| Crystal | Symmetry | System | Functional | Remark | Result | measured |
|---|---|---|---|---|---|---|
| wurtzite GaAs | P63mc | at 0.5 GPa | GGA-PBE | - | lowest optical phonon at the zone centre (negative if imaginary) 54.32 cm⁻¹ | - |
| ordered Si<sub>0.5</sub>Ge<sub>0.5</sub> | P-6m2 | -0.8% uniaxial strain along [11-20] | Tersoff (force field) | - | lowest optical phonon at the zone centre (negative if imaginary) 84.61 cm⁻¹ | - |
| Mn2TlS2 | I4/mmm | - | PET-OMat-S (machine-learned potential) | doubtful: it relaxed to a cell whose proportions differ from the given one's by over 8% | lowest optical phonon at the zone centre (negative if imaginary) 30.31 cm⁻¹ | - |
| BrH<sub>5</sub>Rb<sub>2</sub>Sn<sub>2</sub> | P4/mmm | - | PET-MAD-S 1.6 (machine-learned potential) | - | lowest optical phonon at the zone centre (negative if imaginary) -1203 cm⁻¹ | - |
| rubidium palladium telluride (Rb<sub>2</sub>Pd<sub>3</sub>Te<sub>4</sub>) | Fddd | - | MACE-MPA-0 (machine-learned potential) | - | lowest optical phonon at the zone centre (negative if imaginary) 15.76 cm⁻¹ | - |
| GaAlAsSb | R3m | - | SevenNet-l3i5+D3(BJ) (machine-learned potential) | - | lowest optical phonon at the zone centre (negative if imaginary) 59.03 cm⁻¹ | - |
| tetragonal Pt<sub>2</sub>Si | - | -1% biaxial strain in the (001) plane | GGA-PBE | - | lowest optical phonon at the zone centre (negative if imaginary) 127.3 cm⁻¹ | - |
| Ag-Cu-Pd-Bi compound AgCuPdBi | F-43m | - | GGA-PBEsol | - | lowest optical phonon at the zone centre (negative if imaginary) 94.88 cm⁻¹ | - |
| SiGeO4 | Cmmm | - | GGA-PBE | - | lowest optical phonon at the zone centre (negative if imaginary) 184.8 cm⁻¹; mean electronic relative permittivity 3.941; long-wavelength refractive index (mean over directions) 1.985 | - |
| titanium gallium nitride (TiGa<sub>3</sub>N<sub>4</sub>) | Pm-3m | - | GGA-PBE | - | lowest optical phonon at the zone centre (negative if imaginary) 141.2 cm⁻¹ | - |
| LiBiO3 | R-3 | - | SevenNet-0+D3(BJ) (machine-learned potential) | - | lowest optical phonon at the zone centre (negative if imaginary) 86.72 cm⁻¹ | - |
| wurtzite BP | - | at 5 GPa | LDA | - | lowest optical phonon at the zone centre (negative if imaginary) 210.8 cm⁻¹; mean electronic relative permittivity 9.153 | BP (zincblende, F-43m) at ambient pressure: electronic permittivity = 8.6 |
| AsBIn<sub>2</sub>P<sub>2</sub> | Imm2 | - | LDA | - | lowest optical phonon at the zone centre (negative if imaginary) 62.36 cm⁻¹ | - |
| yttrium oxide (Y<sub>2</sub>O<sub>3</sub>) | R-3c | +0.75% biaxial strain in the (0001) plane | GGA-PBE | - | lowest optical phonon at the zone centre (negative if imaginary) 142.4 cm⁻¹; mean electronic relative permittivity 4.150; long-wavelength refractive index (mean over directions) 2.037; birefringence (extraordinary less ordinary index) -0.063 | unstrained Y2O3 (Ia-3): electronic permittivity = 3.64, refractive index = 1.92 (average index) |
| titanium sulfide (TiS<sub>2</sub>) | P-3m1 | - | LDA | - | lowest optical phonon at the zone centre (negative if imaginary) 172.9 cm⁻¹ | - |
| lead bismuth tantalum oxide (Pb<sub>2</sub>BiTaO<sub>6</sub>) | I4/m | - | SevenNet-0 (machine-learned potential) | - | lowest optical phonon at the zone centre (negative if imaginary) -121.9 cm⁻¹ | - |
| Ga2PSb | P-4m2 | - | LDA | - | lowest optical phonon at the zone centre (negative if imaginary) 68.81 cm⁻¹ | - |
| tungsten oxide (WO<sub>3</sub>) | Pm-3m | -0.75% biaxial strain in the (001) plane | GGA-PBEsol | - | lowest optical phonon at the zone centre (negative if imaginary) -298.9 cm⁻¹ | - |
| cobalt nickel silicide (Co<sub>3</sub>Ni<sub>2</sub>Si<sub>10</sub>) | C2/m | - | PET-OMat-S (machine-learned potential) | - | lowest optical phonon at the zone centre (negative if imaginary) 64.58 cm⁻¹ | - |
| ordered Ge<sub>0.125</sub>Si<sub>0.875</sub> | Pm | +2.4% uniaxial strain along [001] | GFN1-xTB (tight binding) | - | lowest optical phonon at the zone centre (negative if imaginary) 75.65 cm⁻¹ | - |
| zinc-blende InAs | F-43m | +3% biaxial strain in the (110) plane | r2SCAN+D4 | - | lowest optical phonon at the zone centre (negative if imaginary) 197.0 cm⁻¹ | - |
| 2H-SZn | - | - | PBE+D3(BJ) | - | lowest optical phonon at the zone centre (negative if imaginary) 66.03 cm⁻¹ | - |
| cubic O<sub>3</sub>PbTi | - | - | PET-OMat-S+D3(BJ) (machine-learned potential) | - | lowest optical phonon at the zone centre (negative if imaginary) -167.7 cm⁻¹ | - |
| half-Heusler FeSbTa | - | - | SevenNet-l3i5 (machine-learned potential) | - | lowest optical phonon at the zone centre (negative if imaginary) 125.7 cm⁻¹ | - |
| ordered Sn<sub>0.5</sub>Si<sub>0.5</sub>Se<sub>2</sub> | I-4 | - | MACE-MPA-0 (machine-learned potential) | - | lowest optical phonon at the zone centre (negative if imaginary) 45.97 cm⁻¹ | - |
| CuInSe2 | P3m1 | -1% biaxial strain in the (0001) plane | GGA-PBEsol | - | lowest optical phonon at the zone centre (negative if imaginary) 29.65 cm⁻¹ | - |
| RuIrCuPt | P4mm | - | GGA-PBEsol | - | lowest optical phonon at the zone centre (negative if imaginary) 100.1 cm⁻¹ | - |
| Ba2SrHf3O9 | P4/mmm | - | GGA-PBE | - | lowest optical phonon at the zone centre (negative if imaginary) 11.39 cm⁻¹ | - |
| iron silicide (Fe<sub>2</sub>Si<sub>3</sub>) | P-4c2 | - | PET-OMat-S+D3(BJ) (machine-learned potential) | - | lowest optical phonon at the zone centre (negative if imaginary) -27.84 cm⁻¹ | - |
| titanium tungsten arsenide (TiWAs<sub>2</sub>) | Imm2 | +1% biaxial strain in the (010) plane, other dimensions held | PET-OMat-S (machine-learned potential) | - | lowest optical phonon at the zone centre (negative if imaginary) 135.0 cm⁻¹ | - |
| ordered Si<sub>0.25</sub>Ge<sub>0.75</sub> | P-4m2 | +3.6% biaxial strain in the (001) plane, other dimensions held | SevenNet-l3i5 (machine-learned potential) | - | lowest optical phonon at the zone centre (negative if imaginary) 104.8 cm⁻¹ | - |
| RuNiAl2 | P4/mmm | - | GGA-PBE | - | lowest optical phonon at the zone centre (negative if imaginary) 158.5 cm⁻¹ | - |